According to Boltzmann equation in r²SCAN, calcite-type AlBO3 (space group R-3c) (temperature: 300) has a κl,avg (300 K, phonon BTE, r2SCAN) of 44.32 W m⁻¹ K⁻¹, a lattice contribution to the thermal conductivity along the least conducting axis at 300 K, calculated by solving the BTE with the r²SCAN functional of 42.54 W m⁻¹ K⁻¹, a κph anisotropy ratio (max/min, 300 K, r2SCAN-BTE) of 1.06, a mean relative phonon linewidth at 300 K (BTE, r2SCAN) of 0.55 % and a Wigner coherence term as a fraction of the total lattice thermal conductivity at 300 K (r2SCAN, Boltzmann transport) of 1.03 %.